Computed values

Formula; Space group; System; Theory; Remark; Result; experiment
tetragonal BaMgSi; P4/nmm, no. 129; -; r2SCAN; -; enthalpy of formation -0.48 eV/atom; -
orthorhombic Zr₂HfN; Immm, no. 71; -; PET-MAD-S 1.6 (machine-learned potential); without LO-TO splitting; highest optical phonon frequency at Γ 541 cm^-1; -
PbSe2; Pa-3; -1.2% biaxial strain in the (111) plane; HSE06; -; lowest q = 0 optical phonon frequency ν_opt (minus sign if imaginary) 14.21 cm^-1; -
monoclinic ordered Ga₀.₅Al₀.₅As₀.₇₅Sb₀.₂₅; C2, no. 5; ε_biax = -3% in the (001) plane, all other strains zero; optB86b-vdW; -; theoretical E_gap 0.85 eV; -
orthorhombic ordered Zn₀.₅Cd₀.₅Te; Pmc2₁, no. 26; -; r2SCAN; -; enthalpy of formation -0.55 eV/atom; -
tetragonal hafnium germanate; I4₁/amd, no. 141; -; r2SCAN; -; "mass per unit volume 7.569 g/cm3; avg. NN distance r_NN 1.804 Å; unit cell dimension a 6.647 Å; length of lattice vector c 6.258 Å; ⟨d_NN⟩ (Ge site, 4-fold coordination) 1.745 Å"; -
orthorhombic HfMoZrCN₂; Cmcm, no. 63; -; r2SCAN; -; "mass per unit volume 9.727 g/cm3; avg. NN distance r_NN 2.213 Å; unit cell dimension a 4.529 Å; unit-cell edge length b 13.57 Å; length of lattice vector c 4.507 Å; average bond length from Hf to its 6 closest atoms 2.243 Å"; -
tetragonal lanthanum orthovanadate; -; P = 1.5 GPa; r2SCAN; -; total (electronic + ionic) dielectric constant 11.6; -
chalcopyrite MgSiAs2; I-42d; -; EV93; -; "one-third of the trace of the high-frequency dielectric tensor 8.929; long-wavelength index of refraction (isotropic average) 2.988"; -
trigonal Hf₃S₂Se₂Te₂; P3m1, no. 156; -; TM; doubtful: it includes the strain energy of another functional's geometry; enthalpy of formation -1.29 eV/atom; -
cubic Hf₃TiCN₃; Pm-3m, no. 221; at the lattice parameters of Hf₃ZrCN₃; PBEsol; -; electronic density of states near the Fermi level (within about 0.2 eV) 0.375 states/eV per atom; -
Ti4ZnInC2; P-6m2; -; r2SCAN; -; volume per atom 14.4 Å3/atom; -
trigonal Ba₂Au; P-3m1, no. 164; [11-20], [0001] shear strain component = +1.5%; PBEsol; -; "electronic density of states near the Fermi level (within about 0.2 eV) 0.776 states/eV per atom; average Fermi velocity 4.409 10⁵ m/s; elastic strain energy 0.141 meV atom⁻¹; shearing stress 0.067 GPa"; -
γ-SrRh₂As₂; -; -; r2SCAN; -; electronic density of states near the Fermi level (within about 0.2 eV) 0.620 states/eV per atom; -
tetragonal Pt₅Au₄; I4/mmm, no. 139; -; HSE06; -; electronic density of states near the Fermi level (within about 0.4 eV) 0.508 states/eV per atom; -
trigonal MgLaIr₂Ge₂; P-3m1, no. 164; -; PBEsol; -; "elastic stiffness constant C33 165.9 GPa; elastic stiffness constant C44 61.21 GPa; directionally averaged bare plasma frequency 4.607 eV; basal-plane Drude plasma energy ħω_p 4.830 eV; c-axis Drude plasma frequency 4.125 eV; (ρλ)_avg over directions 12.76 10⁻¹⁶ Ω m²"; -
TaIrNi; Imm2; -; SOGGA; doubtful: it includes the strain energy of another functional's geometry; enthalpy of formation -0.42 eV/atom; -
orthorhombic Ta₂PdSi₂; Immm, no. 71; -; r2SCAN+SOC; -; enthalpy of formation -0.59 eV/atom; -
Na2H2ClF3; Pm; +3% biaxial strain in the (001) plane; MACE-MPA-0 (machine-learned potential); -; "elastic strain energy 3.047 meV atom⁻¹; mean in-plane stress (negative in compression) 1.013 GPa"; -
cubic FrCsTiCl₆; F-43m, no. 216; -; PBEsol; -; theoretical minimum direct energy gap 2.287 eV; -
orthorhombic ordered BeS₀.₂Te₀.₈; Imm2, no. 44; -; r2SCAN; -; volume per atom 20.8 Å3/atom; -
rhombohedral TaNb₅N₆; R32, no. 155; -; OFR2; -; enthalpy of formation -1.42 eV/atom; -
trigonal In₂Al₄P₅Sb; P3m1, no. 156; -; PET-OMAD-S (machine-learned potential); -; "VRH shear modulus G 32.60 GPa; polycrystalline Young's modulus (Hill) 84.65 GPa; elastic stiffness constant C11 117.8 GPa; elastic stiffness constant C12 49.25 GPa; elastic stiffness constant C13 39.95 GPa; elastic stiffness constant C33 135.6 GPa"; -
Cd3ZnTe3S; Pmm2; -; DD-r2SCANH+SOC; -; theoretical E_gap 1.41 eV; -
trigonal In₆NP₄As; P3m1, no. 156; P = 1 GPa; optPBE-vdW; -; lowest q = 0 optical phonon frequency ν_opt (minus sign if imaginary) 31.47 cm^-1; -
A15 Nb₃Au; -; +1.5% (111) biaxial strain; r2SCAN; without LO-TO splitting; highest optical phonon frequency at Γ 216 cm^-1; -
orthorhombic MgNiO₂; Pmmm, no. 47; -; mBJ; -; net spin moment 0.00 Bohr magnetons per atom; -
tetragonal HfCu₄Al₃; P4/mmm, no. 123; -; PBEsol; without LO-TO splitting; highest optical phonon frequency at Γ 324 cm^-1; -
rock-salt BaO; Fm-3m; -; LC-ωPBE; -; theoretical minimum direct energy gap 8.495 eV; smallest direct gap 3.98 eV (NaCl type, single crystal, 2 K, direct gap at X point)
Ta2VCN2; Pm; -; PET-OMAD-S (machine-learned potential); -; compression modulus 278 GPa; -
FeNi4; I4/m; -; MEAM (force field); -; "VRH shear modulus G 83.67 GPa; polycrystalline Young's modulus (Hill) 217.5 GPa; Hill-averaged Poisson ratio 0.300; aggregate compressional wave velocity V_P 5.824 km/s; transverse acoustic velocity v_T in polycrystalline form 3.115 km/s; θ_D from the mean sound velocity 463.1 K"; -
Tl2HfZrS4Cl2; Pm; -; HISS; -; compression modulus 30 GPa; -